Calculated properties

Within DFT-PBEsol, SrZrO3 [Pnma] is found to have a density of 5.51 g/cm³ and an energy above competing phases of -34 meV/atom. Experimentally, it has a density of 5.48 g/cm³.
Within r2SCAN+rVV10, Tl3(CO3)F [P63/m] is found to have a density of 8.17 g/cm³, an energy above competing phases of 3 meV/atom and a cohesive energy of 4.43 eV/atom.
Within DFT-r2SCAN, Ag2TiO3 [C2/c] is found to have a density of 6.48 g/cm³, an energy above competing phases of 9 meV/atom and a cohesive energy of 4.89 eV/atom.
Within r2SCAN+rVV10, SrCaCu [Cmcm] is found to have a density of 3.18 g/cm³, an energy above competing phases of 18 meV/atom, a cohesive energy of 2.80 eV/atom and a states at Fermi level of 0.75 per eV per atom.
Within DFT-r2SCAN, CuPd5S8 [F-43m] is found to have a density of 5.66 g/cm³, an energy above competing phases of 65 meV/atom, a cohesive energy of 3.76 eV/atom and a states at Fermi level of 0.47 per eV per atom.
Within DFT-PBEsol, Li2SnSiS4 [I-42m] is found to have a density of 3.11 g/cm³ and an energy above competing phases of 7 meV/atom.
Within DFT-r2SCAN, WPt [Fd-3m] is found to have a density of 20.36 g/cm³, an energy above competing phases of 312 meV/atom, a cohesive energy of 6.77 eV/atom and a states at Fermi level of 0.88 per eV per atom.
Mg32TaNb15O72 [P3] was studied in DFT-r2SCAN, where its density equals 4.51 g/cm³, its energy above competing phases equals 0 meV/atom and its cohesive energy equals 6.04 eV/atom.